First-principles data

- KCuPbN2 in P-4m2, no. 115: DFT-PBE DOS within ~0.2 eV of E_F 0.794 states/eV per atom
- Li2NbOsO6 in R-3: WC DOS within ~0.2 eV of E_F 0.443 states/eV per atom, DOS spin polarization near E_F 46.84 %, maximum site-projected spin moment 0.820 μB
- Ni2Cu3 in R-3m, no. 166: DFT-r2SCAN DOS within ~0.2 eV of E_F 0.598 states/eV per atom, DOS spin polarization near E_F -34.34 %
- SnZrSSe3 in Pm, no. 6, lattice parameters set to SnPtSSe3 values: PBE+D3(BJ) DOS within ~0.2 eV of E_F 0.215 states/eV per atom
- terbium nitride (TbN) in Fm-3m, no. 225, [111] axis strained uniaxially by -1.6%: DFT-PBEsol (remark: doubtful) DOS within ~0.2 eV of E_F 1.966 states/eV per atom, DOS spin polarization near E_F -96.19 %
- hexagonal dinickel silicide: DFT-PBEsol DOS within ~0.2 eV of E_F 0.555 states/eV per atom
- MoAsBr in P-6m2, no. 187: rSCAN DOS within ~0.2 eV of E_F 0.865 states/eV per atom
- GaSnAs2 in R-3m, no. 166, at 7.5 gigapascals: DFT-r2SCAN DOS within ~0.2 eV of E_F 0.304 states/eV per atom
- rock-salt yttrium monoselenide in Fm-3m, no. 225, -2% (001) biaxial strain: DFT-PBE DOS within ~0.2 eV of E_F 0.494 states/eV per atom, mean Fermi velocity ⟨v_F⟩ 8.326 10⁵ m/s, strain energy E_s 13.39 meV/atom, average in-plane stress (tensile positive) -4.716 GPa
- Hf3Nb2N5 in R-3m, at 3 GPa: DFT-r2SCAN DOS within ~0.2 eV of E_F 0.331 states/eV per atom
- SbVSe4, sheet, uniaxial strain of -0.8% in the sheet plane, transverse to the shortest primitive vector: DFT-PBE DOS within ~0.2 eV of E_F 0.638 states/eV per atom, maximum site-projected spin moment 0.887 μB
- BaSc2ZrS4 in C2/m, no. 12: DFT-PBE DOS within ~0.2 eV of E_F 0.403 states/eV per atom